Calculated properties

* IrZr6Sb2 (space group P-62m, no. 189), -2.4% (0001) biaxial strain: MACE-MPA-0 (machine-learned potential) total energy per atom referenced to zero strain 15.68 meV/atom, average in-plane normal stress (+ tensile, − compressive) -4.915 GPa
* TlKBr2 (space group R-3m, no. 166): MS2 ΔHf -1.37 eV atom⁻¹
* Al2OTe2 (space group Imm2, no. 44): r2SCAN meta-GGA electron effective mass m* 0.40 m_0
* MnTiTe4 (space group P-3m1, no. 164), +3% (0001) biaxial strain: rev-vdW-DF2 mean atomic volume 26.5 Å³ per atom
* IrV7 (space group I4/mmm, no. 139): PET-OMat-S (machine-learned potential) ΔHf -0.28 eV atom⁻¹
* Bi3Se4 (space group R-3m, no. 166), under 1.5 GPa pressure: r²SCAN+D3(BJ) density of states within about 0.2 eV of the Fermi energy 0.386 states/eV per atom
* Pd3Ni3V2 (space group Fmmm, no. 69), lattice fixed to that of V2Pd3Au3: GGA-PBEsol longitudinal wave speed cL in a polycrystal 4.000 km s⁻¹, polycrystalline shear wave velocity 2.473 km s⁻¹, Debye temperature from elastic constants 327.3 K
* GaCoGe (space group Pnma, no. 62): vdW-DF-cx density of states within about 0.4 eV of the Fermi energy 0.596 states/eV per atom
* AgCu5P (space group P4/mmm, no. 123): PET-OMat-S (machine-learned potential) stiffness matrix element C44 31.46 GPa, Poisson's ratio νH in the Hill approximation 0.379, longitudinal wave speed cL in a polycrystal 4.481 km s⁻¹, polycrystalline shear wave velocity 1.977 km s⁻¹, Debye temperature from elastic constants 278.8 K
* Cd5Y4La (space group P4/mmm, no. 123), lattice fixed to that of LaY4In5: GGA-PBEsol density of states within about 0.2 eV of the Fermi energy 1.216 states/eV per atom
* NbIrSi (space group Imma): RPA@r²SCAN ΔHf -0.66 eV atom⁻¹
* VPd5Te (space group P4/mmm), -0.75% uniaxial strain along [001]: r2SCAN meta-GGA calculated band gap 0.00 eV
* SiClF3 (space group Cmc21), at 3 GPa: r²SCAN+D3(BJ) (remark: doubtful) calculated band gap 7.22 eV
* ordered SnSe0.5S1.5 (space group Pmc2_1, no. 26): PET-OMat-S (machine-learned potential) mean atomic volume 23.9 Å³ per atom
* BiRbCl6 (space group R-3m, no. 166): GGA-PBEsol mean atomic volume 33.3 Å³ per atom
* TiHgCu2SeTe3 (space group Cm, no. 8): SevenNet-0 (machine-learned potential) (remark: without LO-TO splitting) highest optical phonon frequency at Γ 274 cm⁻¹